Crystal & Space group & Case & Theory & Remark & Height of the crossing point above the initial-state minimum in the configuration coordinate diagram, electron capture at q = -1 [eV] \\
\hline
C & Fd-3m, no. 227 & NV center (V(C)–N(C)), net magnetization 2 μB (q = -1), 1 μB (q = -2) & HISS & from an extrapolated curve; such barriers missed their lab check, and real ones can be far lower & 0.48 \\